compound & symmetry & system & method & remark & result \\
\hline
BeSiZr$_2$(20$\bar{1}$) slab & P2$_1$/m, No. 11 & - & r2SCAN meta-GGA & - & work function 3.55 eV \\
Ho3CrO6 & R-3 & (0001) surface & r2SCAN+U & may be polar & surface energy 1.64 J/m² \\
AsGa$_{24}$In$_7$O$_{48}$ & Cm, No. 8 & - & B3LYP & - & net moment 0.00 μB per atom \\
η-CCo$_2$W$_4$(100) slab & - & - & r2SCAN meta-GGA & - & surface energy 3.71 J/m² \\
S$_4$Ta$_2$Tl & Imm2, No. 44 & - & r2SCAN+rVV10 & - & density 7.40 g/cm³; energy above competing phases -4 meV/atom; cohesive energy 5.63 eV/atom; states at Fermi level 0.31 per eV per atom \\
Sc2HfN3 & Immm & - & r2SCAN meta-GGA & - & bulk modulus 236 GPa \\
NdSbZr & I4/mmm, No. 139 & - & r2SCAN meta-GGA & - & density 7.32 g/cm³; energy above competing phases 18 meV/atom; states at Fermi level 0.85 per eV per atom \\
Zr6Ru7Al16 & Fm-3m & - & r2SCAN meta-GGA & - & shear modulus 77 GPa; Young's modulus 198 GPa \\
Al$_5$NiY(001) slab & P4/mmm, No. 123 & - & RPBE & - & adsorption energy of H by RPBE -0.17 eV \\
Co$_3$Li$_2$NbO$_8$ & R$\bar{3}$m, No. 166 & - & r2SCAN+rVV10 & - & density 5.14 g/cm³; energy above competing phases 61 meV/atom; cohesive energy 5.37 eV/atom \\
γ-As$_2$Rh$_2$Sr(116) slab & - & - & r2SCAN meta-GGA & - & work function 3.48 eV \\
half-Heusler NiSbZn & - & - & r2SCAN meta-GGA & - & shear modulus 43 GPa; Young's modulus 114 GPa \\